Computed values

We ran PBEsol+DMFT on CoNiAgAl in Pmm2 and found that its largest lasting moment of a d shell in the paramagnet is 0.651 μB, its largest instantaneous moment of a d shell is 1.530 μB and its mass enhancement of the quasiparticles is 2.104.